Relaxed structures from a DFT study of Ru(CH3C(CH2)CH3)Cl3 adsorbed on Al/Ru-terminated RuAl(110)

They can include metastable forms and reference structures, such as a clean host or a free molecule. Learned potentials proposed many of the starting structures, and made any amorphous part.

A slab (Al32C4Cl3H8Ru33), relaxed in rev-vdW-DF2 with the first 32 atoms held:
80
Lattice="10.3674 0 0 -3.4558 9.7744 0 0 0 25" pbc="T T F"
Ru 0.864 1.222 6
Al 3.456 1.222 6
Ru 6.048 1.222 6
Al 8.639 1.222 6
Al 0 3.665 6
Ru 2.592 3.665 6
Al 5.184 3.665 6
Ru 7.776 3.665 6
Ru -0.864 6.109 6
Al 1.728 6.109 6
Ru 4.32 6.109 6
Al 6.912 6.109 6
Al -1.728 8.553 6
Ru 0.864 8.553 6
Al 3.456 8.553 6
Ru 6.048 8.553 6
Al 0 0 8.116
Ru 2.592 0 8.116
Al 5.184 0 8.116
Ru 7.776 0 8.116
Ru -0.864 2.444 8.116
Al 1.728 2.444 8.116
Ru 4.32 2.444 8.116
Al 6.912 2.444 8.116
Al -1.728 4.887 8.116
Ru 0.864 4.887 8.116
Al 3.456 4.887 8.116
Ru 6.048 4.887 8.116
Ru -2.592 7.331 8.116
Al 0 7.331 8.116
Ru 2.592 7.331 8.116
Al 5.184 7.331 8.116
Ru 0.834 1.234 10.198
Al 3.424 1.201 10.246
Ru 6.027 1.233 10.215
Al 8.62 1.2 10.2
Al 0.032 3.707 10.233
Ru 2.607 3.654 10.23
Al 5.186 3.682 10.22
Ru 7.797 3.651 10.186
Ru 4.305 6.13 10.197
Al 6.901 6.086 10.208
Ru 0.869 8.532 10.211
Ru 6.061 8.544 10.2
Al -1.709 8.585 10.213
Al 3.455 8.552 10.219
Ru -0.867 6.126 10.254
Al 1.719 6.086 10.306
Al 1.713 9.769 12.236
Al 10.354 0.022 12.309
Al 1.691 2.42 12.259
Al 6.921 2.435 12.29
Ru 9.459 2.432 12.265
Ru 4.306 2.459 12.328
Al 3.478 4.926 12.252
Ru 6.069 4.861 12.315
Al 8.635 4.886 12.288
Al 0.071 7.308 12.343
Al 5.228 7.286 12.304
Ru 7.745 7.353 12.257
Ru 4.377 9.743 12.291
Ru 2.672 7.415 12.429
Ru -0.913 9.75 12.425
Ru 0.839 4.842 12.564
H 1.882 4.384 13.932
Ru 0.752 8.648 14.337
Cl 5.296 1.291 14.402
C -0.099 5.434 14.541
H -1.424 7.116 14.625
Cl 2.214 0.044 14.811
H 8.133 4.911 14.802
C -0.339 6.915 14.807
Cl 2.895 7.805 14.806
H -1.113 3.527 14.948
C 1.223 4.872 14.865
C -1.234 4.605 15.155
H 1.956 5.595 15.24
H 1.177 3.96 15.476
H -0.186 7.112 15.898
H -1.228 4.751 16.252

A slab (Al32C4Cl3H8Ru33), relaxed in rev-vdW-DF2 with the first 32 atoms held:
80
Lattice="10.3674 0 0 -3.4558 9.7744 0 0 0 25" pbc="T T F"
Ru 0.864 1.222 6
Al 3.456 1.222 6
Ru 6.048 1.222 6
Al 8.639 1.222 6
Al 0 3.665 6
Ru 2.592 3.665 6
Al 5.184 3.665 6
Ru 7.776 3.665 6
Ru -0.864 6.109 6
Al 1.728 6.109 6
Ru 4.32 6.109 6
Al 6.912 6.109 6
Al -1.728 8.553 6
Ru 0.864 8.553 6
Al 3.456 8.553 6
Ru 6.048 8.553 6
Al 0 0 8.116
Ru 2.592 0 8.116
Al 5.184 0 8.116
Ru 7.776 0 8.116
Ru -0.864 2.444 8.116
Al 1.728 2.444 8.116
Ru 4.32 2.444 8.116
Al 6.912 2.444 8.116
Al -1.728 4.887 8.116
Ru 0.864 4.887 8.116
Al 3.456 4.887 8.116
Ru 6.048 4.887 8.116
Ru -2.592 7.331 8.116
Al 0 7.331 8.116
Ru 2.592 7.331 8.116
Al 5.184 7.331 8.116
Ru 0.88 1.218 10.224
Al 3.453 1.209 10.243
Ru 6.059 1.233 10.187
Al 8.655 1.216 10.222
Ru 2.597 3.669 10.225
Al 5.193 3.678 10.204
Ru 7.791 3.654 10.196
Ru -0.905 6.08 10.165
Ru 4.293 6.117 10.223
Al 6.889 6.111 10.244
Al 3.464 8.544 10.246
Ru 6.062 8.541 10.224
Ru 0.894 8.573 10.177
Al 0.023 3.674 10.277
Al 1.72 6.085 10.258
Al -1.727 8.566 10.258
Al -0.012 7.301 12.012
Ru 7.803 0.012 12.297
Al 5.231 0.054 12.274
Al 6.936 2.443 12.326
Ru 9.5 2.421 12.342
Al 1.755 2.452 12.287
Ru 4.356 2.483 12.285
Al 3.401 4.927 12.311
Ru 6.01 4.861 12.302
Al 8.608 4.86 12.269
Al 5.161 7.325 12.318
Al -3.406 9.759 12.299
Ru 7.777 7.299 12.459
Ru 2.549 7.37 12.456
Ru -0.785 9.77 12.502
Ru 0.786 4.852 12.641
Ru -0.118 7.411 14.32
H -0.757 2.542 14.405
C 0.86 4.045 14.711
C -0.047 5.18 14.71
Cl -2.416 7.175 14.819
Cl 2.201 7.759 14.799
H 0.865 1.856 14.887
H -1.101 4.914 14.869
Cl -0.48 9.723 14.854
C 0.188 2.713 15.006
H 2.885 3.365 15.139
H 2.672 5.137 15.265
C 2.19 4.167 15.438
H 0.286 5.953 15.5
H -0.177 2.689 16.052
H 2.02 4.061 16.528

A slab (Al32C4Cl3H8Ru33), relaxed in rev-vdW-DF2 with the first 32 atoms held:
80
Lattice="10.3674 0 0 -3.4558 9.7744 0 0 0 25" pbc="T T F"
Ru 0.864 1.222 6
Al 3.456 1.222 6
Ru 6.048 1.222 6
Al 8.639 1.222 6
Al 0 3.665 6
Ru 2.592 3.665 6
Al 5.184 3.665 6
Ru 7.776 3.665 6
Ru -0.864 6.109 6
Al 1.728 6.109 6
Ru 4.32 6.109 6
Al 6.912 6.109 6
Al -1.728 8.553 6
Ru 0.864 8.553 6
Al 3.456 8.553 6
Ru 6.048 8.553 6
Al 0 0 8.116
Ru 2.592 0 8.116
Al 5.184 0 8.116
Ru 7.776 0 8.116
Ru -0.864 2.444 8.116
Al 1.728 2.444 8.116
Ru 4.32 2.444 8.116
Al 6.912 2.444 8.116
Al -1.728 4.887 8.116
Ru 0.864 4.887 8.116
Al 3.456 4.887 8.116
Ru 6.048 4.887 8.116
Ru -2.592 7.331 8.116
Al 0 7.331 8.116
Ru 2.592 7.331 8.116
Al 5.184 7.331 8.116
Ru 0.87 1.215 10.233
Ru 6.05 1.228 10.205
Al -0.011 3.637 10.229
Ru 2.583 3.667 10.209
Al 5.167 3.661 10.224
Ru 7.771 3.665 10.223
Ru -0.865 6.102 10.186
Al 1.721 6.107 10.208
Ru 4.317 6.114 10.191
Al 6.915 6.115 10.207
Al -1.72 8.566 10.23
Ru 0.865 8.555 10.222
Al 3.468 8.564 10.213
Ru 6.051 8.56 10.209
Al 3.459 1.243 10.263
Al 8.648 1.213 10.258
Al 5.194 0.031 12.242
Al 6.896 2.439 12.275
Al 1.716 2.454 12.31
Ru 0.828 4.896 12.293
Al 3.416 4.904 12.263
Ru 6.026 4.925 12.293
Al 8.631 4.882 12.313
Ru -2.558 7.31 12.298
Al -0.001 7.31 12.293
Ru 2.621 7.297 12.271
Al 5.232 7.308 12.287
Al -3.42 9.747 12.324
Ru 2.597 0.019 12.369
Ru 9.504 2.392 12.393
Ru 4.353 2.507 12.446
Ru 4.306 9.68 12.405
H 3.953 3.365 14.06
Ru 6.131 1.287 14.427
H 6.021 4.663 14.425
Cl 0.892 9.32 14.514
Cl 8.236 2.556 14.561
C 4.362 2.498 14.736
Cl 4.168 9.249 14.788
H 3.555 1.873 15.127
C 5.922 4.357 15.497
C 5.351 2.972 15.643
H 6.914 4.467 15.953
H 5.237 5.081 15.974
C 5.339 2.463 17.068
H 4.868 1.474 17.152
H 6.359 2.406 17.479
H 4.771 3.167 17.706

A slab (Al32C4Cl3H8Ru33), relaxed in rev-vdW-DF2 with the first 32 atoms held:
80
Lattice="10.3674 0 0 -3.4558 9.7744 0 0 0 25" pbc="T T F"
Ru 0.864 1.222 6
Al 3.456 1.222 6
Ru 6.048 1.222 6
Al 8.639 1.222 6
Al 0 3.665 6
Ru 2.592 3.665 6
Al 5.184 3.665 6
Ru 7.776 3.665 6
Ru -0.864 6.109 6
Al 1.728 6.109 6
Ru 4.32 6.109 6
Al 6.912 6.109 6
Al -1.728 8.553 6
Ru 0.864 8.553 6
Al 3.456 8.553 6
Ru 6.048 8.553 6
Al 0 0 8.116
Ru 2.592 0 8.116
Al 5.184 0 8.116
Ru 7.776 0 8.116
Ru -0.864 2.444 8.116
Al 1.728 2.444 8.116
Ru 4.32 2.444 8.116
Al 6.912 2.444 8.116
Al -1.728 4.887 8.116
Ru 0.864 4.887 8.116
Al 3.456 4.887 8.116
Ru 6.048 4.887 8.116
Ru -2.592 7.331 8.116
Al 0 7.331 8.116
Ru 2.592 7.331 8.116
Al 5.184 7.331 8.116
Ru 0.863 1.222 10.206
Al 3.467 1.229 10.213
Ru 6.056 1.22 10.204
Ru 2.583 3.673 10.208
Al 5.17 3.681 10.232
Ru 7.766 3.659 10.203
Ru -0.856 6.106 10.196
Al 1.726 6.105 10.218
Ru 4.316 6.109 10.203
Al -1.735 8.539 10.205
Ru 0.86 8.55 10.21
Al 3.456 8.56 10.221
Ru 6.048 8.56 10.199
Al 8.654 1.236 10.258
Al -0.001 3.648 10.263
Al 6.899 6.113 10.258
Al -1.7 4.873 12.198
Al 5.219 0.007 12.318
Al 1.761 2.371 12.276
Ru 4.279 2.459 12.316
Al 6.816 2.49 12.271
Al 3.459 4.908 12.318
Al -0.014 7.277 12.345
Ru 2.557 7.332 12.292
Al 5.11 7.394 12.268
Al -3.384 9.738 12.28
Ru -0.828 9.72 12.279
Ru 7.836 0.053 12.362
Ru 0.874 4.837 12.393
Ru 6.046 4.944 12.447
Ru 7.754 7.317 12.383
Ru -0.85 2.454 12.6
Ru 7.693 3.627 14.338
Cl 8.353 1.265 14.449
Cl 7.157 5.969 14.357
Cl 0.022 3.861 14.467
H 4.584 2.153 14.606
H 4.288 4.662 15.137
H 5.88 1.217 15.417
C 5.216 2.082 15.529
C 5.934 3.385 15.778
C 4.957 4.518 15.999
H 5.441 5.475 16.231
H 4.506 1.877 16.352
C 7.2 3.431 16.425
H 7.672 2.511 16.785
H 4.32 4.251 16.862
H 7.468 4.331 16.987

A slab (Al32C4Cl3H8Ru33), relaxed in rev-vdW-DF2 with the first 32 atoms held:
80
Lattice="10.3674 0 0 -3.4558 9.7744 0 0 0 25" pbc="T T F"
Ru 0.864 1.222 6
Al 3.456 1.222 6
Ru 6.048 1.222 6
Al 8.639 1.222 6
Al 0 3.665 6
Ru 2.592 3.665 6
Al 5.184 3.665 6
Ru 7.776 3.665 6
Ru -0.864 6.109 6
Al 1.728 6.109 6
Ru 4.32 6.109 6
Al 6.912 6.109 6
Al -1.728 8.553 6
Ru 0.864 8.553 6
Al 3.456 8.553 6
Ru 6.048 8.553 6
Al 0 0 8.116
Ru 2.592 0 8.116
Al 5.184 0 8.116
Ru 7.776 0 8.116
Ru -0.864 2.444 8.116
Al 1.728 2.444 8.116
Ru 4.32 2.444 8.116
Al 6.912 2.444 8.116
Al -1.728 4.887 8.116
Ru 0.864 4.887 8.116
Al 3.456 4.887 8.116
Ru 6.048 4.887 8.116
Ru -2.592 7.331 8.116
Al 0 7.331 8.116
Ru 2.592 7.331 8.116
Al 5.184 7.331 8.116
Ru 0.873 1.208 10.194
Al 3.458 1.214 10.219
Ru 6.042 1.244 10.234
Al 8.654 1.214 10.247
Al 0.012 3.65 10.228
Ru 2.597 3.664 10.21
Ru 7.789 3.657 10.188
Ru -0.874 6.107 10.227
Al 1.72 6.095 10.226
Ru 4.31 6.122 10.224
Al 6.877 6.078 10.241
Al -1.717 8.549 10.21
Ru 0.88 8.548 10.18
Ru 6.054 8.545 10.219
Al 3.474 8.577 10.229
Al 5.199 3.706 10.254
Al 8.57 4.865 12.244
Al 5.159 0.025 12.31
Al 1.751 2.411 12.281
Ru 4.274 2.483 12.307
Al 6.91 2.511 12.252
Ru 0.867 4.865 12.329
Al 3.417 4.945 12.281
Al -0.003 7.343 12.29
Ru 2.544 7.38 12.301
Al 5.152 7.354 12.31
Ru 7.731 7.352 12.283
Ru -0.845 9.738 12.304
Al -3.435 9.76 12.303
Ru 7.794 0.011 12.367
Ru -0.793 2.426 12.381
Ru 5.985 4.878 12.642
Ru 8.034 3.486 14.328
H 4.596 2.611 14.397
Cl 6.98 1.289 14.488
Cl -0.809 5.36 14.481
C 5.015 4.789 14.699
Cl -0.368 2.18 14.75
H 3.248 6.104 14.786
C 6.455 4.853 14.867
C 4.304 3.487 15.038
H 3.212 3.601 15.002
H 6.839 5.854 15.108
H 4.801 6.93 15.106
C 4.249 5.988 15.246
H 6.857 4.099 15.678
H 4.569 3.149 16.059
H 4.086 5.85 16.332
